Relaxed structures from a DFT study of these cases:
- an S vacancy with added F near the interface of amorphous Al2O3 on monolayer MoS2
- an S vacancy near the interface of amorphous Al2O3 on monolayer MoS2

They can include metastable forms and reference structures, such as a clean host or a free molecule. Learned potentials proposed many of the starting structures, and made any amorphous part.

A periodic cell (Al60FH8Mo16O94S32, charge -3, net moment 2 μB), relaxed in HSE06+D3(BJ):
211
Lattice="12.6898 0 0 0 10.9897 0 0 0 19.6064" pbc="T T T"
S 5.046 4.471 1.441
S 3.464 1.766 1.525
S 6.646 1.773 1.504
S 9.811 1.778 1.532
S 1.835 4.518 1.504
S 8.221 4.527 1.506
S 11.388 4.519 1.524
S 0.257 7.272 1.505
S 3.458 7.282 1.483
S 6.683 7.306 1.452
S 9.806 7.292 1.514
S 8.232 10.03 1.521
S 11.37 10.023 1.545
S 5.078 10.054 1.479
S 0.266 1.779 1.584
S 1.886 9.992 1.557
Mo 5.11 6.322 2.903
Mo 5.069 0.861 3.048
Mo 3.45 3.618 3.038
Mo 6.623 3.605 3.028
Mo 1.822 6.334 3.016
Mo 8.214 6.37 3.029
Mo 3.563 9.14 3.022
Mo 6.637 9.121 3.049
Mo 1.881 0.859 3.064
Mo 8.217 0.867 3.056
Mo 11.383 0.855 3.087
Mo 0.281 3.616 3.087
Mo 9.801 3.619 3.057
Mo 11.378 6.356 3.05
Mo 0.252 9.079 3.07
Mo 9.799 9.115 3.074
F 3.145 7.383 4.23
S 5.029 4.583 4.539
S 6.572 7.262 4.548
S 0.299 1.771 4.617
S 3.475 1.782 4.576
S 6.63 1.794 4.591
S 9.79 1.793 4.595
S 8.196 4.538 4.573
S 11.374 4.545 4.595
S 1.891 4.55 4.596
S 0.277 7.252 4.589
S 9.786 7.27 4.588
S 1.921 9.988 4.559
S 5.075 10.02 4.613
S 8.209 10.027 4.605
S 11.386 10.012 4.622
H 8.395 6.867 6.804
H 2.655 10.656 6.83
S 3.697 7.986 6.892
H 9.09 1.481 6.982
O 11.569 3.28 7.297
H 3.373 2.196 7.482
O 2.39 2.455 7.551
O 8.615 6.758 7.734
O 9.562 1.409 7.81
O 4.915 2.077 7.8
O 11.643 6.301 7.815
O 10.583 8.966 7.77
O 2.394 10.68 7.754
O 12.466 0.456 7.922
O 0.638 8.562 7.907
O 5.744 10.1 7.939
O 6.812 4.515 8.027
Al 11.313 1.813 8.101
O 3.984 4.774 8.091
O 1.097 5.124 8.146
Al 12.061 4.619 8.213
Al 10.28 7.357 8.255
Al 12.022 9.706 8.311
Al 5.398 3.638 8.436
Al 2.324 8.915 8.382
Al 1.452 1.147 8.451
Al 2.402 4.009 8.479
Al 0.69 6.859 8.538
Al 5.645 0.682 8.562
Al 4.074 6.51 8.601
O 5.862 7.11 8.628
Al 7.238 6.011 8.695
Al 5.772 8.817 9.064
O 7.12 1.342 9.206
O 2.436 7.2 9.238
O 0.617 2.558 9.398
Al 8.861 1.509 9.505
O 10.783 1.866 9.826
O 2.45 0.974 9.924
O 11.614 4.551 9.941
O 10.04 7 9.942
O 12.661 7.197 10.117
O 1.982 9.516 10.121
O 12.012 9.866 10.103
O 2.826 3.752 10.174
O 9.408 10.956 10.214
O 5.064 0.429 10.31
O 5.452 3.454 10.253
O 4.415 8.885 10.336
O 7.63 6.103 10.423
O 6.943 9.236 10.353
O 4.205 6.133 10.481
Al 3.388 10.601 10.542
O 8.263 2.665 10.742
Al 1.903 2.403 10.782
Al 11.946 2.935 10.773
Al 11.423 6.124 10.784
Al 11.12 0.204 10.87
Al 6.458 2.01 10.857
Al 0.497 8.717 10.934
Al 4.173 4.477 11.122
Al 3.294 7.56 11.113
Al 8.296 10.03 11.134
Al 8.931 7.067 11.382
O 12.476 1.175 11.518
Al 5.739 10.071 11.555
O 7.182 0.244 11.941
O 0.683 3.275 11.902
Al 6.804 5.636 11.879
O 9.256 8.755 11.864
O 1.734 7.804 11.989
Al 8.956 3.201 12.208
O 10.709 3.399 12.164
O 10.188 6.066 12.161
O 3.965 10.334 12.246
O 12.536 5.646 12.326
O 2.624 1.729 12.377
O 5.322 4.969 12.489
O 12.112 8.451 12.458
O 5.996 2.303 12.611
O 2.937 4.42 12.648
O 10.566 10.796 12.579
O 7.742 4.352 12.742
O 7.736 6.821 12.822
Al 0.738 1.648 12.957
O 4.029 7.283 12.996
O 6.239 9.126 13.014
Al 0.5 7.133 13.129
Al 10.585 9.099 13.104
Al 1.083 4.484 13.163
Al 11.016 4.86 13.171
O 8.866 1.849 13.297
Al 3.113 0.051 13.57
Al 7.146 1.274 13.604
O 1.348 0.074 13.714
Al 10.351 1.071 13.749
Al 3.198 2.805 13.741
Al 6.096 3.794 13.781
Al 3.565 5.74 13.791
Al 4.846 8.558 13.892
Al 8.16 5.682 14.119
O 1.641 5.977 14.086
O 12.009 1.585 14.169
O 1.48 2.949 14.274
O 12.228 4.38 14.426
O 9.672 4.707 14.361
O 9.468 8.627 14.487
O 3.773 1.312 14.618
O 4.378 3.866 14.571
O 12.059 7.114 14.714
Al 7.461 9.153 14.656
O 3.621 9.64 14.694
O 6.974 10.914 14.749
O 6.621 5.225 14.836
O 6.903 2.592 14.861
O 11.687 9.767 14.926
Al 0.262 10.961 15.071
O 9.793 0.443 15.252
O 5.959 8.297 15.281
Al 12.604 2.844 15.466
O 3.805 6.04 15.563
O 8.526 6.512 15.731
Al 12.685 5.638 15.765
Al 10.158 7.126 15.764
Al 12.536 8.389 15.973
Al 10.013 9.794 16.026
Al 9.882 4.344 16.109
O 1.166 9.604 16.066
O 0.524 1.279 16.278
Al 4.116 1.43 16.337
O 10.797 2.824 16.322
Al 4.312 4.452 16.34
Al 2.903 9.6 16.282
O 8.22 9.607 16.377
O 10.985 5.667 16.486
Al 7.073 0.021 16.59
Al 6.987 2.754 16.619
O 0.64 4.133 16.613
Al 7.076 5.489 16.58
O 0.98 6.983 16.62
Al 9.845 1.388 16.723
O 3.343 2.945 16.769
Al 2.719 6.679 16.825
O 10.904 8.355 16.778
O 5.747 1.306 16.874
O 8.311 4.119 16.854
O 5.86 4.102 17.046
Al 5.543 8.103 16.972
O 3.038 0.192 17.126
O 3.64 8.21 17.106
O 8.15 1.429 17.154
O 6.285 6.707 17.541
O 10.538 10.965 17.525
Al 2.03 3.776 17.584
O 5.929 9.776 17.566
Al 1.426 0.784 17.673
O 2.99 5.215 17.757
H 11.336 10.821 18.061
H 5.395 10.186 18.249
O 1.598 2.353 18.582
O 0.383 10.763 18.581
H 0.681 10.251 19.334
H 1.022 2.363 19.367

A periodic cell (Al60FH8Mo16O94S32, charge -3), relaxed in HSE06+D3(BJ):
211
Lattice="12.6898 0 0 0 10.9897 0 0 0 19.6064" pbc="T T T"
S 5.012 4.327 1.377
S 6.666 7.204 1.377
S 6.581 1.636 1.462
S 3.415 1.658 1.492
S 9.764 1.68 1.492
S 8.187 4.413 1.452
S 11.36 4.439 1.492
S 1.81 4.473 1.51
S 0.244 7.187 1.474
S 3.426 7.167 1.464
S 9.777 7.198 1.46
S 1.855 9.925 1.528
S 4.958 9.899 1.485
S 8.174 9.924 1.47
S 11.333 9.943 1.504
S 0.226 1.722 1.563
Mo 5.093 6.195 2.786
Mo 4.995 0.738 3.018
Mo 1.829 0.781 3.046
Mo 8.164 0.754 3.012
Mo 11.337 0.774 3.05
Mo 3.431 3.513 2.994
Mo 6.583 3.483 2.972
Mo 9.762 3.525 3.013
Mo 1.814 6.324 3.022
Mo 8.181 6.267 2.966
Mo 11.338 6.28 3.013
Mo 0.23 9.017 3.031
Mo 3.384 8.974 3.039
Mo 6.583 8.99 2.99
Mo 9.752 9.016 3.021
Mo 0.242 3.559 3.07
F 3.001 7.387 4.348
S 6.574 1.676 4.547
S 8.149 4.437 4.516
S 5.002 4.503 4.475
S 6.507 7.131 4.477
S 9.732 7.18 4.541
S 8.146 9.909 4.549
S 0.243 1.707 4.59
S 3.434 1.693 4.553
S 9.734 1.696 4.553
S 1.884 4.486 4.559
S 11.322 4.471 4.564
S 0.218 7.189 4.564
S 1.822 9.931 4.568
S 4.995 9.871 4.551
S 11.334 9.926 4.575
H 8.427 6.86 6.805
S 3.736 8.023 6.93
H 2.837 10.724 6.908
H 9.119 1.487 6.984
O 11.595 3.305 7.304
H 3.397 2.229 7.495
O 2.412 2.484 7.562
O 8.637 6.777 7.74
O 9.587 1.436 7.816
O 4.929 2.105 7.81
O 11.661 6.327 7.826
O 10.603 8.991 7.779
O 2.428 10.706 7.775
O 12.492 0.481 7.934
O 0.658 8.589 7.918
O 5.758 10.134 7.941
O 6.833 4.539 8.04
Al 11.338 1.84 8.111
O 4.003 4.802 8.106
Al 12.081 4.645 8.222
O 1.116 5.153 8.156
Al 10.298 7.383 8.265
Al 12.041 9.731 8.322
Al 5.416 3.666 8.446
Al 2.342 8.94 8.398
Al 1.474 1.177 8.462
Al 2.42 4.037 8.49
Al 5.664 0.712 8.572
Al 4.095 6.536 8.624
Al 0.706 6.886 8.552
O 5.885 7.133 8.646
Al 7.26 6.036 8.706
Al 5.78 8.845 9.062
O 7.138 1.372 9.214
O 2.45 7.224 9.257
O 0.633 2.588 9.408
Al 8.88 1.54 9.51
O 10.799 1.895 9.834
O 2.462 1.005 9.941
O 11.63 4.579 9.95
O 10.054 7.029 9.951
O 12.674 7.227 10.128
O 1.991 9.545 10.133
O 12.024 9.894 10.114
O 2.841 3.782 10.188
O 9.423 10.986 10.222
O 5.077 0.456 10.316
O 5.467 3.481 10.263
O 4.427 8.914 10.345
O 7.649 6.126 10.435
O 6.953 9.268 10.354
O 4.223 6.161 10.497
Al 3.401 10.629 10.549
Al 1.916 2.435 10.796
O 8.28 2.694 10.75
Al 11.959 2.964 10.783
Al 11.436 6.153 10.794
Al 11.133 0.232 10.879
Al 6.475 2.037 10.867
Al 0.509 8.746 10.947
Al 4.189 4.504 11.135
Al 3.305 7.587 11.125
Al 8.306 10.059 11.136
Al 8.944 7.094 11.391
O 12.487 1.205 11.529
Al 5.751 10.098 11.559
O 7.194 0.274 11.946
O 0.696 3.305 11.914
Al 6.818 5.663 11.889
O 9.265 8.784 11.87
O 1.746 7.834 12.002
Al 8.97 3.229 12.217
O 10.722 3.43 12.174
O 10.202 6.096 12.172
O 12.549 5.675 12.337
O 3.978 10.364 12.254
O 2.636 1.759 12.392
O 5.337 4.995 12.502
O 12.122 8.479 12.469
O 6.011 2.331 12.621
O 10.578 10.824 12.589
O 2.95 4.449 12.662
O 7.756 4.38 12.753
O 7.748 6.849 12.833
Al 0.749 1.677 12.968
O 4.041 7.311 13.007
O 6.252 9.154 13.019
Al 0.511 7.162 13.141
Al 10.593 9.125 13.11
Al 1.095 4.514 13.176
Al 11.028 4.89 13.182
O 8.879 1.877 13.305
Al 3.124 0.083 13.577
Al 7.159 1.302 13.614
O 1.359 0.102 13.724
Al 10.363 1.098 13.759
Al 3.209 2.834 13.755
Al 6.109 3.822 13.793
Al 3.575 5.771 13.805
Al 4.858 8.589 13.897
Al 8.172 5.71 14.13
O 1.653 6.006 14.098
O 12.02 1.614 14.18
O 1.491 2.979 14.287
O 12.239 4.409 14.438
O 9.685 4.737 14.372
O 9.48 8.655 14.495
O 3.782 1.341 14.631
O 4.391 3.893 14.586
O 12.071 7.143 14.725
Al 7.472 9.181 14.663
O 3.633 9.671 14.701
O 6.633 5.252 14.847
O 6.986 10.942 14.757
O 6.917 2.619 14.871
O 11.699 9.797 14.94
Al 0.273 0.001 15.081
O 9.803 0.471 15.261
O 5.97 8.326 15.287
Al 12.615 2.874 15.477
O 3.815 6.066 15.577
O 8.537 6.541 15.742
Al 0.006 5.668 15.777
Al 10.168 7.154 15.776
Al 12.546 8.419 15.982
Al 10.024 9.822 16.035
Al 9.894 4.372 16.121
O 1.179 9.632 16.077
O 0.536 1.309 16.288
Al 4.126 1.459 16.349
O 10.808 2.852 16.333
Al 2.916 9.628 16.288
Al 4.324 4.479 16.354
O 8.231 9.634 16.384
O 10.996 5.696 16.499
Al 7.084 0.049 16.598
Al 6.999 2.781 16.63
O 0.65 4.162 16.625
Al 7.087 5.516 16.591
O 0.99 7.013 16.634
Al 9.855 1.416 16.733
O 3.353 2.973 16.785
Al 2.729 6.707 16.839
O 10.915 8.384 16.789
O 5.757 1.333 16.884
O 8.322 4.146 16.864
Al 5.554 8.131 16.977
O 3.05 0.218 17.138
O 5.871 4.129 17.058
O 3.651 8.239 17.115
O 8.16 1.456 17.164
O 10.546 0.003 17.535
O 6.292 6.734 17.547
Al 2.039 3.806 17.598
O 5.939 9.804 17.573
Al 1.437 0.81 17.681
O 2.999 5.245 17.773
H 11.347 10.85 18.065
H 5.392 10.217 18.244
O 1.598 2.379 18.591
O 0.388 10.793 18.587
H 0.684 10.191 19.269
H 1.013 2.388 19.368

A periodic cell (Al60FH8Mo16O94S32, charge -4, net moment 1 μB), relaxed in HSE06+D3(BJ):
211
Lattice="12.6898 0 0 0 10.9897 0 0 0 19.6064" pbc="T T T"
S 5.047 4.558 1.415
S 6.681 7.401 1.426
S 5.101 10.157 1.424
S 3.471 1.84 1.502
S 6.656 1.874 1.475
S 9.808 1.881 1.511
S 1.835 4.557 1.461
S 8.226 4.627 1.486
S 11.395 4.617 1.506
S 0.276 7.389 1.51
S 3.444 7.365 1.463
S 9.808 7.392 1.495
S 8.233 10.132 1.5
S 11.342 10.128 1.525
S 0.256 1.85 1.574
S 1.874 10.066 1.56
Mo 5.104 6.409 2.875
Mo 1.884 0.942 3.046
Mo 5.094 0.943 3.017
Mo 8.216 0.971 3.034
Mo 3.456 3.69 3.011
Mo 6.625 3.701 3.003
Mo 9.802 3.717 3.038
Mo 1.838 6.342 2.986
Mo 8.213 6.47 3.004
Mo 11.377 6.456 3.029
Mo 6.636 9.224 3.018
Mo 3.604 9.264 2.982
Mo 11.354 0.944 3.077
Mo 0.289 3.69 3.065
Mo 0.203 9.23 3.077
Mo 9.788 9.215 3.06
F 3.105 7.515 4.183
S 3.493 1.858 4.547
S 8.195 4.639 4.547
S 5.025 4.673 4.511
S 0.299 7.334 4.542
S 6.565 7.359 4.517
S 1.929 10.073 4.527
S 0.294 1.85 4.595
S 6.633 1.893 4.568
S 9.776 1.899 4.583
S 1.901 4.596 4.588
S 11.383 4.641 4.569
S 9.783 7.363 4.569
S 5.091 10.118 4.594
S 8.196 10.127 4.581
S 11.344 10.125 4.634
H 8.423 6.807 6.792
H 2.504 10.606 6.787
S 3.717 7.973 6.925
H 9.085 1.465 6.973
O 11.563 3.262 7.311
H 3.361 2.172 7.473
O 2.385 2.437 7.561
O 8.627 6.722 7.73
O 2.363 10.66 7.741
O 9.549 1.385 7.806
O 4.913 2.054 7.817
O 11.651 6.283 7.834
O 10.58 8.947 7.798
O 12.455 0.437 7.932
O 0.641 8.539 7.928
O 6.825 4.479 8.046
O 5.757 10.075 7.955
Al 11.297 1.788 8.089
O 3.993 4.753 8.104
Al 12.064 4.599 8.215
O 1.101 5.103 8.164
Al 10.282 7.333 8.258
Al 12.025 9.686 8.316
Al 5.402 3.613 8.443
Al 2.33 8.897 8.386
Al 1.446 1.125 8.452
Al 2.411 3.99 8.481
Al 5.646 0.657 8.564
Al 4.081 6.491 8.608
Al 0.693 6.837 8.551
O 5.877 7.076 8.644
Al 7.252 5.981 8.695
Al 5.774 8.785 9.065
O 7.119 1.314 9.214
O 2.437 7.175 9.265
O 0.621 2.532 9.413
Al 8.859 1.483 9.504
O 10.781 1.84 9.824
O 2.455 0.947 9.923
O 11.617 4.527 9.947
O 10.041 6.974 9.947
O 12.664 7.174 10.133
O 1.998 9.488 10.137
O 12.022 9.846 10.112
O 2.829 3.731 10.181
O 9.409 10.931 10.218
O 5.07 0.408 10.322
O 5.453 3.43 10.262
O 7.641 6.069 10.427
O 4.431 8.863 10.359
O 6.95 9.203 10.36
O 4.213 6.113 10.492
Al 3.396 10.583 10.555
O 8.262 2.634 10.747
Al 1.909 2.379 10.783
Al 11.95 2.908 10.769
Al 11.423 6.099 10.787
Al 11.12 0.181 10.871
Al 6.452 1.978 10.86
Al 0.5 8.695 10.943
Al 4.175 4.456 11.127
Al 3.284 7.538 11.104
Al 8.299 10.002 11.138
Al 8.934 7.04 11.385
O 12.472 1.151 11.524
Al 5.741 10.031 11.559
O 0.685 3.249 11.907
Al 6.807 5.604 11.878
O 9.261 8.728 11.87
O 7.184 0.21 11.952
O 1.734 7.782 12.003
Al 8.957 3.171 12.21
O 10.709 3.372 12.165
O 10.191 6.04 12.167
O 12.537 5.62 12.333
O 3.971 10.315 12.258
O 2.627 1.707 12.38
O 5.327 4.939 12.494
O 12.113 8.427 12.467
O 5.997 2.273 12.616
O 10.565 10.772 12.582
O 7.745 4.324 12.745
O 2.937 4.398 12.655
O 7.737 6.791 12.823
Al 0.738 1.625 12.959
O 4.028 7.256 13.011
O 6.24 9.093 13.025
Al 0.499 7.107 13.137
Al 10.587 9.075 13.113
Al 1.083 4.457 13.168
Al 11.017 4.831 13.174
O 8.867 1.821 13.301
Al 3.116 0.024 13.583
Al 7.146 1.246 13.61
O 1.349 0.049 13.712
Al 3.198 2.78 13.748
Al 10.352 1.045 13.755
Al 6.095 3.768 13.787
Al 3.56 5.717 13.803
Al 4.845 8.53 13.904
Al 8.162 5.653 14.121
O 1.637 5.949 14.094
O 12.01 1.561 14.171
O 1.48 2.922 14.278
O 12.228 4.35 14.431
O 9.673 4.677 14.364
O 9.466 8.602 14.491
O 3.77 1.289 14.627
O 4.376 3.843 14.579
O 12.057 7.086 14.72
Al 7.459 9.13 14.666
O 3.625 9.618 14.705
O 6.622 5.199 14.836
O 6.97 10.889 14.758
O 6.905 2.567 14.863
O 11.684 9.74 14.927
Al 0.266 10.927 15.072
O 9.791 0.417 15.256
O 5.956 8.28 15.297
Al 12.607 2.813 15.474
O 3.801 6.014 15.572
O 8.527 6.484 15.731
Al 12.688 5.608 15.772
Al 10.159 7.097 15.768
Al 12.537 8.359 15.981
O 1.171 9.564 16.046
Al 10.013 9.768 16.032
Al 9.882 4.314 16.114
O 0.525 1.245 16.277
O 10.796 2.794 16.325
Al 2.904 9.573 16.294
Al 4.108 1.401 16.352
Al 4.301 4.426 16.355
O 8.221 9.583 16.38
O 10.985 5.637 16.488
Al 6.983 2.724 16.623
O 0.644 4.103 16.617
Al 7.072 5.458 16.582
O 0.978 6.952 16.627
Al 7.067 10.983 16.602
Al 9.845 1.359 16.732
O 3.336 2.917 16.779
Al 2.717 6.652 16.839
O 10.903 8.327 16.779
O 5.745 1.282 16.873
O 8.308 4.09 16.851
O 5.857 4.073 17.043
Al 5.54 8.077 16.989
O 3.026 0.166 17.127
O 3.639 8.181 17.111
O 8.148 1.4 17.156
O 6.281 6.674 17.538
O 10.541 10.934 17.52
Al 2.025 3.746 17.61
O 5.925 9.747 17.58
Al 1.413 0.753 17.687
O 2.994 5.183 17.757
H 11.331 10.782 18.07
H 5.496 10.104 18.363
O 0.377 10.69 18.547
O 1.575 2.318 18.583
H 1.036 2.323 19.401
H 0.652 10.261 19.361

A periodic cell (Al60H8Mo16O94S32), relaxed in r2SCAN+rVV10:
210
Lattice="12.6898 0 0 0 10.9897 0 0 0 19.6064" pbc="T T T"
S 3.724 1.585 1.548
S 6.897 1.588 1.545
S 5.31 4.331 1.543
S 8.482 4.335 1.54
S 11.663 4.336 1.535
S 0.557 7.089 1.527
S 3.735 7.076 1.534
S 6.897 7.08 1.545
S 10.059 7.093 1.538
S 2.15 9.826 1.548
S 5.316 9.829 1.544
S 8.482 9.83 1.545
S 0.529 1.592 1.623
S 10.069 1.586 1.55
S 2.135 4.334 1.558
S 11.629 9.828 1.565
Mo 2.144 0.665 3.113
Mo 5.312 0.67 3.103
Mo 8.479 0.67 3.104
Mo 11.642 0.662 3.125
Mo 0.549 3.438 3.13
Mo 3.727 3.418 3.108
Mo 6.898 3.42 3.104
Mo 10.074 3.431 3.099
Mo 2.143 6.173 3.093
Mo 5.312 6.159 3.102
Mo 8.484 6.164 3.098
Mo 11.658 6.176 3.08
Mo 0.548 8.913 3.094
Mo 3.732 8.903 3.096
Mo 6.901 8.915 3.103
Mo 10.061 8.915 3.115
S 11.65 4.372 4.643
S 2.139 9.804 4.642
S 0.55 1.588 4.679
S 3.728 1.579 4.658
S 6.896 1.589 4.666
S 10.065 1.601 4.656
S 5.312 4.33 4.666
S 8.487 4.336 4.663
S 2.146 4.356 4.666
S 0.553 7.084 4.65
S 3.727 7.078 4.66
S 6.898 7.08 4.657
S 10.073 7.079 4.654
S 5.31 9.827 4.659
S 8.478 9.832 4.673
S 11.657 9.818 4.673
H 8.284 7.002 6.784
H 8.83 1.624 6.968
H 3.058 0.22 7.104
O 11.347 3.502 7.289
H 3.201 2.344 7.354
O 2.221 2.634 7.371
O 2.211 10.897 7.444
O 11.601 6.534 7.722
O 8.485 6.902 7.727
O 10.482 9.13 7.693
O 12.269 0.648 7.83
O 9.335 1.563 7.781
O 4.698 2.062 7.794
O 0.645 8.892 7.874
O 6.638 4.587 8.003
O 3.863 4.842 8.043
O 1.036 5.34 8.039
Al 11.091 2.003 8.053
Al 1.243 1.348 8.247
Al 11.976 4.827 8.169
Al 10.19 7.524 8.209
Al 11.912 9.89 8.246
Al 0.675 7.123 8.288
O 2.676 7.595 8.278
O 4.663 9.988 8.322
Al 5.248 3.642 8.402
Al 2.227 4.115 8.404
Al 2.344 9.36 8.427
O 5.601 7.18 8.55
Al 7.094 6.101 8.624
Al 5.241 0.656 8.704
Al 3.944 6.469 8.731
O 6.862 1.172 9.167
O 0.446 2.779 9.231
Al 5.522 8.791 9.308
Al 8.612 1.495 9.448
O 2.253 1.143 9.695
O 10.647 1.972 9.796
O 11.544 4.751 9.896
O 10.076 7.194 9.914
O 0.179 7.301 10.004
O 11.98 9.954 10.041
O 2.666 3.837 10.086
O 9.303 0.035 10.196
O 5.264 3.455 10.203
O 6.858 9.383 10.245
O 2.087 9.677 10.197
O 7.548 6.224 10.335
O 4.83 0.59 10.486
O 3.711 6.208 10.493
Al 1.657 2.527 10.631
O 8.017 2.635 10.688
Al 11.778 3.105 10.688
Al 11.049 0.286 10.813
Al 11.495 6.334 10.756
O 4.589 8.647 10.8
Al 3.091 0.171 10.909
Al 6.215 1.978 10.881
Al 0.518 8.838 10.906
Al 4.003 4.508 11.105
Al 8.179 10.11 11.128
Al 8.912 7.148 11.333
O 12.476 1.213 11.389
Al 3.4 7.618 11.587
Al 5.577 9.997 11.711
O 0.543 3.347 11.824
Al 6.806 5.647 11.82
O 9.142 8.839 11.857
O 7.01 0.23 11.994
O 2.535 1.698 12.116
Al 8.829 3.172 12.12
O 10.571 3.477 12.075
O 10.195 6.188 12.104
O 1.734 7.961 12.103
O 5.279 5.02 12.336
O 12.541 5.743 12.277
O 12.032 8.46 12.347
O 3.844 10.369 12.379
O 10.555 10.842 12.537
O 5.82 2.33 12.642
O 2.878 4.396 12.61
O 7.675 4.353 12.712
O 7.721 6.83 12.768
Al 0.676 1.641 12.877
Al 1.011 4.494 13.107
Al 10.939 4.926 13.103
Al 0.46 7.205 13.143
Al 10.521 9.131 13.051
O 8.772 1.836 13.238
O 4.005 7.19 13.242
O 6.169 9.073 13.15
Al 7.037 1.283 13.632
Al 3.181 2.745 13.624
O 1.329 0.073 13.709
Al 10.279 1.095 13.727
Al 6.03 3.853 13.747
Al 3.074 10.841 13.826
Al 3.449 5.628 13.961
O 11.964 1.595 14.111
O 1.449 2.898 14.142
Al 8.099 5.74 14.117
O 1.594 5.921 14.128
Al 4.893 8.424 14.14
O 12.18 4.396 14.337
O 9.621 4.793 14.323
O 4.277 3.929 14.539
O 9.447 8.658 14.493
O 3.707 1.293 14.614
O 12.128 7.196 14.689
O 6.827 2.639 14.846
O 6.542 5.286 14.815
Al 7.479 9.172 14.759
O 6.938 10.928 14.807
O 3.618 9.516 14.889
O 11.675 9.797 14.934
Al 0.219 0.019 15.07
O 9.756 0.481 15.246
Al 12.564 2.872 15.404
O 6.015 8.282 15.478
Al 0.025 5.684 15.691
O 3.74 6.035 15.708
O 8.444 6.578 15.741
Al 10.08 7.182 15.809
Al 12.529 8.421 15.998
Al 10.028 9.85 16.047
Al 9.868 4.389 16.062
O 1.14 9.667 16.169
O 0.501 1.327 16.258
O 10.781 2.868 16.265
Al 4.08 1.443 16.358
Al 4.276 4.444 16.399
O 10.978 5.721 16.41
O 8.241 9.65 16.439
O 0.639 4.157 16.521
Al 2.873 9.561 16.48
Al 6.968 2.785 16.61
Al 7.04 5.529 16.596
Al 7.062 0.051 16.652
Al 9.826 1.446 16.713
O 0.974 7.02 16.66
O 3.297 2.961 16.77
O 8.291 4.158 16.803
O 10.891 8.392 16.796
O 5.717 1.331 16.886
Al 2.686 6.674 17.001
O 5.838 4.123 17.052
O 3.018 0.213 17.184
O 8.133 1.477 17.167
Al 5.566 8.118 17.173
O 3.637 8.197 17.316
O 10.558 0.045 17.51
Al 1.959 3.782 17.586
Al 1.371 0.79 17.668
O 6.295 6.687 17.68
O 5.948 9.819 17.69
O 2.906 5.197 17.914
H 11.328 10.898 18.09
H 5.391 10.274 18.332
O 1.518 2.363 18.571
O 0.378 10.827 18.702
H 0.583 9.945 19.013
H 1.022 2.345 19.411
